Calculated properties

formula & symmetry & case & functional & remark & result \\
\hline
InCuGa2O4 & C2/m & neutral In vacancy, 32-atom cell & r²SCAN+SOC & - & density of electronic states g(E) within roughly 0.4 eV on either side of the Fermi level 0.096 states/eV per atom \\
(11-20)-oriented NaRhS$_2$ surface & P-3m1 & 10.8 Å thin film & HSE12s & doubtful: it includes the strain energy of another functional's geometry & γ$_{surf}$ 1.1 J/m2 \\
(101)-oriented CuGaAl surface & P4/nmm & 9.9 Å thin film & DFT (PBEsol) & - & electron work function 4.3 eV \\
BaGa$_3$Si & I4mm & neutral $\mathrm{v_{Si}}$ center, 45 atoms per supercell, pure elements as reference & SOGGA & doubtful: it includes the strain energy of another functional's geometry & formation enthalpy 1.4 eV \\
(110)-oriented Ir$_2$CuZn surface & P4mm & 5.7 Å thin film & DFT (PBEsol) & - & density of electronic states g(E) within roughly 0.2 eV on either side of the Fermi level 0.911 states/eV per atom \\
Ba$_2$CaAu$_3$Sn$_4$ & P-4m2 & neutral $\mathrm{Ba_{i}}$ center, 30 atoms per supercell, pure elements as reference & MACE-MPA-0 (machine-learned potential) & - & formation enthalpy 0.8 eV \\
(110)-oriented Hf$_4$CuZn surface & P4/mmm & 6.7 Å thin film & DFT (PBEsol) & - & electron work function 4.1 eV \\
ordered Sr$_{0.5}$Ca$_{1.5}$Zn & P4mm & neutral $\mathrm{v_{Sr}}$ center, 24 atoms per supercell, pure elements as reference & r²SCAN+SOC & - & formation enthalpy 1.5 eV \\